crystal & space group & functional & result \\
\hline
MnRh4AuGa2 & P4/mmm & r2SCAN with spin–orbit coupling & MAE/V 1.40 MJ/m³; magnetocrystalline anisotropy (MCA) 1.0 meV per magnetic atom; μ₀H_K 6.2 T; κ (magnetic hardness) 2.34; theoretical (BH)_max 64 kJ/m³ \\
trigonal KCo(SeO4)2 & P-3, #147 & r2SCAN+U & band-gap shift per unit pressure 30.7 meV/GPa; computed band-gap deformation potential dE_g/d ln V -0.76 eV; computed direct-gap volume deformation potential aV -0.87 eV; bulk modulus 24.7 GPa \\